Calculated properties

PET-MAD-S 1.6 (machine-learned potential) gives SnPbTe2 (space group P-3m1, trigonal) (SL with (m, n) = (1, 1)) a volume of 34.3 Å³/atom.
r2SCAN meta-GGA gives ordered Sr0.5Ca0.5AgAs (space group P-3m1, trigonal) a volume of 23.6 Å³/atom.